Formula, Symmetry, System, Functional, Substitution energy [eV]
W-Zn compound WZn6, Fm-3m, "Mg atom occupying a Zn lattice site (MgZn), 1/24 substitution", PET-MAD-S 1.6 (machine-learned potential), 0.25